Computed values

We ran DFT (PBEsol) on Na2Ga2SeTe3 in #42 and found that its average electron effective mass is 0.23 mₑ.
We ran hybrid DFT (HSE06) on Zn3P2O8 in P-1 (-0.75% uniaxial strain along [010]) and found that its average electron effective mass is 0.44 mₑ.
When ScInSe2 in #166 is calculated with hybrid DFT (HSE06), the average electron effective mass is 0.80 mₑ.
When SrPbBi4O8 in #8 is calculated with DFT (LDA), the average electron effective mass is 0.49 mₑ.
We ran GLLB-SC on cubic perovskite BaZrO3 ((110) plane strained biaxially by -3%, remaining dimensions unchanged) and found that its average electron effective mass is 0.54 mₑ.
We ran r²SCAN+D3(BJ) on 2H delafossite CuAlO2 (ε_[11-20] = +0.8%, uniaxial) and found that its average electron effective mass is 0.71 mₑ.
When SnGe4SiN8 in #82 is calculated with DFT (PBEsol), the average electron effective mass is 0.22 mₑ.
When MgVO3 in Cmcm (-3% biaxial strain in the (010) plane, other dimensions held) is calculated with LDA+U, the average electron effective mass is 2.41 mₑ.
We ran DFT (PBEsol) on ordered Sn0.125Si0.875C in #160 (-1% (0001) biaxial strain) and found that its average electron effective mass is 0.54 mₑ.
When CaK2Se2 in #164 is calculated with MS0, the average electron effective mass is 0.30 mₑ.
When Zn4S2SeTe in #6 (-0.8% (001) biaxial strain) is calculated with DFT (LDA), the average electron effective mass is 0.13 mₑ.
We ran MVS on CdAuF5 in #2 (remark: doubtful) and found that its average electron effective mass is 4.01 mₑ.
When Hg3Zn4Te7 in #8 is calculated with DFT (r2SCAN), the average electron effective mass is 0.06 mₑ.
When H4MnO2Cl2 in #12 (+3% axial strain along [001] at fixed cross-section) is calculated with mBJ (remark: not the ground state; doubtful: the differences between the cells may be largely numerical noise or rounding), the average electron effective mass is 2.99 mₑ.
We ran DFT (r2SCAN) on Tl2NbO3F in #107 (ε_[100] = -0.5%, uniaxial) (remark: doubtful) and found that its average electron effective mass is 0.48 mₑ.
When a sheet of MgCl2 (+1% equibiaxial in-plane strain) is calculated with DFT (r2SCAN), the average electron effective mass is 0.40 mₑ.
We ran GLLB-SC on C6Al2Cl10N2S4 in #2 (at 0.5 GPa) (remark: doubtful) and found that its average electron effective mass is 2.52 mₑ.
When C4H10N2S4 in P21/c is calculated with DFT (r2SCAN), the average electron effective mass is 1.31 mₑ.
When C8H8N2O2 in #15 (at 3 GPa) is calculated with HSE06+D3, the average electron effective mass is 1.47 mₑ.
We ran DFT (r2SCAN) on AgC2N3 in #63 (ε_[001] = -1%, uniaxial) and found that its average electron effective mass is 0.45 mₑ.
We ran rVV10 on Bi2ScSbTe6 in #6 (remark: doubtful) and found that its average electron effective mass is 0.25 mₑ.
We ran hybrid DFT (HSE06) on MgMo5S8 in #216 (remark: doubtful) and found that its average electron effective mass is 0.94 mₑ.
When CaTiH6 in #166 is calculated with TASK, the average electron effective mass is 0.55 mₑ.
When Sc2CO in #166 is calculated with DFT (PBEsol), the average electron effective mass is 0.40 mₑ.
We ran DFT (PBEsol) on Al2SiO5 in #58 (applied [100]–[001] shear of +5.4%) (remark: doubtful: the differences between the cells may be largely numerical noise or rounding) and found that its average electron effective mass is 0.44 mₑ.
When CO2 in P42/mnm is calculated with TM, the average electron effective mass is 0.70 mₑ.
When C7H3F2N in #11 (at 6 GPa) is calculated with rVV10, the average electron effective mass is 3.68 mₑ.
We ran HSEsol+SOC on Ti2Au2AlGa in P-4m2 (remark: doubtful) and found that its average electron effective mass is 0.62 mₑ.
We ran DFT (PBEsol) on SrCaSnPbTe4 in #10 (ε_[010] = +2%, uniaxial) and found that its average electron effective mass is 0.18 mₑ.
We ran DFT (PBEsol) on Li2ThBi2 in #164 and found that its average electron effective mass is 0.36 mₑ.
When H6SeSBr2 in R3m is calculated with rev-vdW-DF2 (remark: doubtful), the average electron effective mass is 0.54 mₑ.
When CH7P7Se4 in #7 is calculated with EV93, the average electron effective mass is 2.02 mₑ.